Simulation summary

DD-PBE0 on r2SCAN geometries run on an extra Rh atom in amorphous GeSe, charge +1, mean over cells (remark: not checked against measurements; a learned potential made the glass; a saddle is unconfirmed; an electronic state is unsure) finished: energy barrier to migrate 10 Å from the most stable site = 2.12 eV
PBEsol on r2SCAN geometries run on niobium interstitial in amorphous Si3N4, charge: 0, configurational average over supercells (remark: not checked against measurements; a learned potential made the glass; an electronic state is unsure; the guest binds to a flaw of the glass in some cells; a lower path may be missing) finished: energy barrier to migrate 10 Å from the most stable site = 4.48 eV
HSE06 on r2SCAN geometries run on interstitial W in 42% H a-SiC:H, charge: 0, configurational average over supercells (remark: not checked against measurements; the glass is a bond-switching model; a lower path may be missing; an electronic state is unsure; a saddle is unconfirmed) finished: energy barrier to migrate 10 Å from the most stable site = 7.73 eV
HSE06 on r2SCAN geometries run on indium interstitial in amorphous Zn2SiO4, charge: +3, configurational average over supercells (remark: not checked against measurements; a learned potential made the glass; a lower path may be missing) finished: energy barrier to migrate 10 Å from the most stable site = 3.09 eV